DFT results

Within r²SCAN+D3(BJ), BiIn8As9 (R3m) (large pair separation) (remark: doubtful) is found to have a net spin magnetization integrated over the cell of 0.250 μB and a maximum atom-resolved spin moment of 0.023 μB.
Cd-site Au (Au_Cd) in SnCdNaKS4 (I-4) (1 of 4 replaced) was studied in PBEsol, where its net spin magnetization integrated over the cell equals 1 μB and its maximum atom-resolved spin moment equals 0.281 μB.
Ga-site Pb (Pb_Ga) (site 3 of 4) in Al4Ga4NP7 (P1) (1 of 8 replaced) was studied in PBEsol (remark: doubtful: it relaxed to a cell whose proportions differ from the given one's by over 8%), where its net spin magnetization integrated over the cell equals 0.556 μB and its maximum atom-resolved spin moment equals 0.104 μB.
Zn-site Ru (Ru_Zn) (site 3 of 5) in ZnS (zinc sulfide) (Cm) (1 of 15 replaced) was studied in PBEsol (remark: doubtful: a missing or small moment may come from starting with too little spin, or none), where its net spin magnetization integrated over the cell equals 2 μB and its maximum atom-resolved spin moment equals 0.995 μB.